Computed values

Compound & Case & Method & Remark & Result \\
\hline
polar orthorhombic (Pca21) HfO2 with Si on 3.12% of the cation sites and uncompensated vacancies on 1.56% of the O sites & stress-free, one quasi-random Hf31SiO63 cell, uniform polarization reversal through the tetragonal structure & r²SCAN+rVV10 & - & transition-state volume per cation 33.01 Å³; calculated energy band gap (at the transition state) 2.03 eV \\
antipolar orthorhombic Hf0.5Zr0.5O2 (Pbca) with 6.25 cat.% Gd, 3.12 cat.% Ti and charge-compensating oxygen vacancies (1.56% of O sites) & relaxed lattice parameters and positions (zero stress), one Zr15Hf14Gd2TiO63 SQS, no configurational averaging & r²SCAN+rVV10 & - & unit-cell volume per cation site 33.61 Å³ \\
vacancy-compensated Al-doped Pca2₁ ZrO2, Al on 6.25% of cation sites and vacancies on 1.56% of O sites & (111) film, -1% biaxial strain, Zr30Al2O63 SQS cell, homogeneous polarization switching via Pbcm with O crossing the cation planes & r²SCAN+rVV10 & the polar phase is strongly distorted & transition-state volume per cation 32.65 Å³; calculated energy band gap (at the transition state) 3.75 eV \\
wurtzite GaN with B on 4.17% of the cation sites & (0001) film at 0% biaxial strain, one quasi-random Ga46B2N48 cell, uniform polarization reversal through the layered hexagonal structure & r²SCAN+rVV10 & - & transition-state volume per cation 22.11 Å³; transition-state c/a ratio 1.633; calculated energy band gap (at the transition state) 2.59 eV \\
layered hexagonal GaN (constrained planar) with 16.7% of the cations replaced by Sc in complete columns along the c axis & Ga40Sc8N48 periodic cell, no epitaxial constraint, relaxed lattice & r²SCAN+rVV10 & - & unit-cell volume per cation site 22.72 Å³; lattice parameter ratio c/a 1.360 \\
HfO2 in the tetragonal P42/nmc structure with Ca replacing 6.25% of the cations, charge-balanced by vacancies on 3.12% of the O sites & epitaxial constraint: polar phase (111), biaxial strain +2%, orientation of lowest energy for this phase, 1 SQS, Hf30Ca2O62 & r²SCAN+rVV10 & the tetragonal cell is distorted, and is tetragonal only on average & unit-cell volume per cation site 33.66 Å³; in-plane film stress, averaged over the two in-plane directions (tensile > 0) 3.9 GPa \\
wurtzite AlN with Nd on 16.7% of the cation sites & stress-free, one quasi-random Al40Nd8N48 cell, lowest unconstrained path found for polarization reversal in 48 formula units & r²SCAN+rVV10 & the saddle is unconfirmed; 4f levels left out & transition-state volume per cation 24.15 Å³; transition-state c/a ratio 1.639; calculated energy band gap (at the transition state) 3.02 eV \\
antipolar o-ZrO2 (Pbca) with Ti substituted at 25% of the cation sites & relaxed lattice parameters and positions (zero stress), one Zr24Ti8O64 SQS, no configurational averaging & r²SCAN+rVV10 & - & unit-cell volume per cation site 32.17 Å³ \\
HfO2 (Pca2₁) & (111) thin film under -2% biaxial strain & r²SCAN+rVV10 & - & unit-cell volume per cation site 32.32 Å³; ⟨δ_polar⟩ of the anions from fluorite sites 0.300 Å; in-plane film stress, averaged over the two in-plane directions (tensile > 0) -9.2 GPa \\
wurtzite AlN with Sc on 25% of the cation sites & (0001) film at -1% biaxial strain, one quasi-random Al36Sc12N48 cell, lowest unconstrained path found for polarization reversal in 48 formula units & r²SCAN+rVV10 & - & transition-state volume per cation 22.55 Å³; transition-state c/a ratio 1.608; calculated energy band gap (at the transition state) 3.81 eV \\
vacancy-compensated Ba-doped Pca2₁ HfO2, Ba on 3.12% of cation sites and vacancies on 1.56% of O sites & (111) film, biaxial strain ε = +2%, one quasi-random cation arrangement in a Hf31BaO63 cell & r²SCAN+rVV10 & - & unit-cell volume per cation site 34.19 Å³; ⟨δ_polar⟩ of the anions from fluorite sites 0.268 Å; in-plane film stress, averaged over the two in-plane directions (tensile > 0) 6.4 GPa \\
(Mg, Ti) co-doped layered hexagonal AlN with 12.5% Mg and 12.5% Ti on the cation sites, layers held flat & relaxed lattice parameters and positions (zero stress), one Al36Mg6Ti6N48 SQS, no configurational averaging & r²SCAN+rVV10 & - & unit-cell volume per cation site 20.24 Å³; lattice parameter ratio c/a 1.249 \\
wurtzite-type Al0.75Sc0.25N containing Zr at 12.5% of cation sites and charge-balancing cation vacancies at 4.17% of cation sites & relaxed lattice parameters and positions (zero stress), one Al28Sc12Zr6N48 SQS, no configurational averaging & r²SCAN+rVV10 & - & unit-cell volume per cation site 23.36 Å³; lattice parameter ratio c/a 1.457; mean wurtzite u value 0.4172 \\
wurtzite GaN doped with 41.7% La on the cation sites & relaxed lattice parameters and positions (zero stress), one Ga28La20N48 SQS, no configurational averaging & r²SCAN+rVV10 & - & unit-cell volume per cation site 29.98 Å³; lattice parameter ratio c/a 1.589; mean wurtzite u value 0.3809 \\
ZrO2 in the tetragonal P42/nmc structure with Sb replacing 6.25% of the cations, charge-balanced by vacancies on 1.56% of the O sites & relaxed lattice parameters and positions (zero stress), one Zr30Sb2O63 SQS, no configurational averaging & r²SCAN+rVV10 & - & unit-cell volume per cation site 34.02 Å³ \\
magnesium- and hafnium-codoped wurtzite Al0.67Sc0.33N, with 2.08% and 2.08% of cation sites occupied, respectively & stress-free, single Al30Sc16HfMgN48 special quasirandom structure, collective polarization reversal through the hexagonal-BN-like intermediate & r²SCAN+rVV10 & - & transition-state volume per cation 22.27 Å³; transition-state c/a ratio 1.293; calculated energy band gap (at the transition state) 2.10 eV \\
Sr-doped antipolar orthorhombic Pbca HfO2 with 9.38% Sr on the cation sites and 4.69% charge-compensating O vacancies on the O sites & relaxed lattice parameters and positions (zero stress), one Hf29Sr3O61 SQS, no configurational averaging & r²SCAN+rVV10 & - & unit-cell volume per cation site 33.94 Å³ \\
polar orthorhombic (Pca21) HfO2 with Y on 6.25% of the cation sites and compensating vacancies on 1.56% of the O sites & stress-free, one quasi-random Hf30Y2O63 cell, uniform polarization reversal with the polar and spacer layers swapping roles & r²SCAN+rVV10 & another path to the same state is lower & transition-state volume per cation 35.56 Å³; calculated energy band gap (at the transition state) 4.00 eV \\
wurtzite Al0.67Sc0.33N with 6.25% Zn on the cation sublattice compensated by V_N on 2.08% of N sites & relaxed lattice parameters and positions (zero stress), one Al29Sc16Zn3N47 SQS, no configurational averaging & r²SCAN+rVV10 & - & unit-cell volume per cation site 23.26 Å³; lattice parameter ratio c/a 1.528; mean wurtzite u value 0.3971 \\
wurtzite AlN doped with 16.7% B on the cation sites & (0001)-oriented film at -2% epitaxial strain, biaxial, one Al40B8N48 special quasirandom structure, uniform switching through the hexagonal layered (h-BN-type) phase & r²SCAN+rVV10 & - & transition-state volume per cation 19.11 Å³; transition-state c/a ratio 1.705; calculated energy band gap (at the transition state) 3.79 eV \\
monoclinic Hf0.5Zr0.5O2, space group P21/c, doped with gallium (6.25% of cation sites) and containing 1.56% compensating oxygen vacancies & epitaxial constraint: polar phase (001), biaxial strain +1%, orientation of lowest energy for this phase, 1 SQS, Hf15Zr15Ga2O63 & r²SCAN+rVV10 & - & unit-cell volume per cation site 34.24 Å³; in-plane film stress, averaged over the two in-plane directions (tensile > 0) -3.7 GPa \\
vacancy-compensated Ba-doped Pca2₁ ZrO2, Ba on 3.12% of cation sites and vacancies on 1.56% of O sites & (001) film, biaxial strain ε = -2%, one quasi-random cation arrangement in a Zr31BaO63 cell & r²SCAN+rVV10 & - & unit-cell volume per cation site 33.30 Å³; ⟨δ_polar⟩ of the anions from fluorite sites 0.311 Å; in-plane film stress, averaged over the two in-plane directions (tensile > 0) -9.0 GPa \\
wurtzite Al0.75Sc0.25N with Mg on 12.5% of the cation sites and compensating vacancies on 4.17% of the N sites & stress-free, one quasi-random Al30Sc12Mg6N46 cell & r²SCAN+rVV10 & - & unit-cell volume per cation site 23.16 Å³; lattice parameter ratio c/a 1.528; mean wurtzite u value 0.4046 \\
antipolar o-HfO2 (Pbca) with Ce substituted at 6.25% of the cation sites & epitaxial constraint: polar phase (111), biaxial strain +1%, orientation of lowest energy for this phase, 1 SQS, Hf30Ce2O64 & r²SCAN+rVV10 & - & unit-cell volume per cation site 33.84 Å³; in-plane film stress, averaged over the two in-plane directions (tensile > 0) 4.6 GPa \\